Computed values

Crystal & Space group & experimental value & Theory & Result \\
\hline
Ta2Se3 & P21/m & - & r2SCAN & formation energy -0.85 eV per atom \\
tetragonal Na2BaGeTe4 (1 0 0) surface & I-42m & - & r2SCAN+rVV10 & surface energy 0.36 J/m² \\
tetragonal RuB & I41md & - & r2SCAN & shear modulus 148 GPa; Young's modulus 383 GPa \\
rhombohedral LaAlO3 & R-3c & band gap 5.6 eV (perovskite) & QSGW & least direct gap by QSGW 7.25 eV \\